DFT results

* kyanite (Al₂SiO₅), vanadium atom occupying a Si lattice site (site 2 of 2), sublattice concentration 1/4: rSCAN total spin magnetic moment of the cell 1 Bohr magnetons, largest on-site spin moment 0.937 Bohr magnetons